Calculated properties

| Formula | Space group | Case | Functional | Remark | Result |
|---|---|---|---|---|---|
| Cd4SnGeSi2N8 | P1 | on the lattice of Zn4SnGeSi2N8 | DFT (PBEsol) | - | mean nearest-neighbour distance 1.831 Å; average of the 4 shortest interatomic distances from the Cd site 2.141 Å |
| VNbC2 | P-6 | on the lattice of TaNbC2 | DFT (r2SCAN) | - | mean nearest-neighbour distance 2.129 Å; average V-site bond length (first coordination sphere) 2.142 Å |
| ZrTiO4 | Cmmm | +2.25% uniaxial strain along [010], other dimensions held | DFT (PBEsol) | - | mean nearest-neighbour distance 1.993 Å; minimum distance from Ti to its nearest neighbors 1.959 Å; maximum distance from Ti to its first-shell neighbors 2.009 Å |
| Cr3AlN | Pm-3m | on the lattice of Cr3GaN | DFT (PBEsol) | - | mean nearest-neighbour distance 2.045 Å; average of the 12 shortest interatomic distances from the Al site 2.671 Å |
| TaPtS4 | P2/m | on the lattice of TaPtSe4 | PBE+D3(BJ) | - | mean nearest-neighbour distance 2.451 Å; average of the 3 shortest interatomic distances from the S site 2.471 Å |
| ordered HgSe0.75Te0.25 | P3m1 | on the lattice of Cd4Se3Te | DFT (PBEsol) | - | mean nearest-neighbour distance 2.654 Å; average of the 4 shortest interatomic distances from the Hg site 2.675 Å |
| Se5Te | C2 | +3% biaxial strain in the (010) plane, other dimensions held | PBE+D3(BJ) | - | mean nearest-neighbour distance 2.492 Å; minimum distance from Te to its nearest neighbors 2.674 Å; maximum distance from Te to its first-shell neighbors 2.674 Å |
| CaYAl8 | Cmmm | +2.4% uniaxial strain along [010], other dimensions held | DFT (PBE) | - | mean nearest-neighbour distance 2.747 Å; minimum distance from Y to its nearest neighbors 3.247 Å; maximum distance from Y to its first-shell neighbors 3.613 Å |
| Al2PBr | - | 2D sheet | DFT (PBEsol) | - | mean nearest-neighbour distance 2.466 Å; geometric thickness (center to center of the outermost atoms) 8.745 Å; a-axis lattice constant 3.506 Å; lattice parameter b 4.953 Å; average Al-site bond length (first coordination sphere) 2.496 Å |
| C15 ZrW2 | - | +2.4% uniaxial strain along [111], other dimensions held | DFT (PBEsol) | - | mean nearest-neighbour distance 2.841 Å; minimum distance from W to its nearest neighbors 2.679 Å; maximum distance from W to its first-shell neighbors 2.722 Å |
| CuGaS2 | P3m1 | -2% biaxial strain in the (0001) plane | DFT (PBEsol) | doubtful | mean nearest-neighbour distance 2.214 Å; minimum distance from S to its nearest neighbors 2.193 Å; lattice strain perpendicular to the (0001) planes 1.252 % |
| MgSiO3 | Pbcn | +2.4% biaxial strain in the (001) plane, other dimensions held | DFT-LDA | - | mean nearest-neighbour distance 1.705 Å; minimum distance from Si to its nearest neighbors 1.605 Å; maximum distance from Si to its first-shell neighbors 1.670 Å |
| Sc6GaC2Bi | P4/mmm | +3% uniaxial strain along [001], other dimensions held | DFT (PBEsol) | - | mean nearest-neighbour distance 2.433 Å; minimum distance from Sc to its nearest neighbors 2.241 Å; maximum distance from Sc to its first-shell neighbors 2.302 Å |
| ZrHf2S4Se2 | P3m1 | +1% biaxial strain in the (0001) plane, other dimensions held | PBE+D3(BJ) | - | mean nearest-neighbour distance 2.582 Å; minimum distance from Hf to its nearest neighbors 2.545 Å; maximum distance from Hf to its first-shell neighbors 2.679 Å |
| In2Cu | Fm-3m | +1.6% uniaxial strain along [001], other dimensions held | DFT (PBEsol) | - | mean nearest-neighbour distance 2.726 Å; minimum distance from In to its nearest neighbors 2.726 Å; maximum distance from In to its first-shell neighbors 2.726 Å |
| Ge3Si5 | P3m1 | -3% biaxial strain in the (0001) plane, other dimensions held | DFT (PBE) | - | mean nearest-neighbour distance 2.357 Å; minimum distance from Ge to its nearest neighbors 2.361 Å; maximum distance from Ge to its first-shell neighbors 2.415 Å |
| Sc4InN5 | I4/m | +2% biaxial strain in the (001) plane, other dimensions held | DFT (r2SCAN) | - | mean nearest-neighbour distance 2.245 Å; minimum distance from N to its nearest neighbors 2.239 Å; maximum distance from N to its first-shell neighbors 2.396 Å |
| ScCoGa5 | P4/mmm | on the lattice of YCoGa5 | DFT (PBE) | - | mean nearest-neighbour distance 2.632 Å; average of the 12 shortest interatomic distances from the Sc site 2.979 Å |
| Au3Ga3Se5Te | Cm | on the lattice of In3Ga3Se5Te | PBE+D3(BJ) | - | mean nearest-neighbour distance 2.472 Å; average of the 4 shortest interatomic distances from the Au site 2.624 Å |
| PbSi2C2Sn | P3m1 | on the lattice of GeSi2C2Sn | DFT (PBEsol) | - | mean nearest-neighbour distance 2.073 Å; average of the 4 shortest interatomic distances from the Pb site 2.477 Å |
| Ge2Zn2SeTe3 | P4/mmm | on the lattice of Ge2Sn2SeTe3 | DFT (PBE) | - | mean nearest-neighbour distance 2.790 Å; average of the 6 shortest interatomic distances from the Zn site 3.069 Å |
| HfVN2 | P4/mmm | on the lattice of HfNbN2 | DFT (PBE) | - | mean nearest-neighbour distance 2.238 Å; average of the 6 shortest interatomic distances from the V site 2.239 Å |
| ordered In0.5Ga0.25Al0.25N | P3m1 | +1% biaxial strain in the (0001) plane, other dimensions held | DFT (PBEsol) | - | mean nearest-neighbour distance 2.003 Å; minimum distance from In to its nearest neighbors 2.110 Å; maximum distance from In to its first-shell neighbors 2.187 Å |
| Co2PtSi6 | P-3m1 | on the lattice of Co2NiSi6 | DFT (PBEsol) | - | mean nearest-neighbour distance 2.231 Å; average of the 8 shortest interatomic distances from the Pt site 2.407 Å |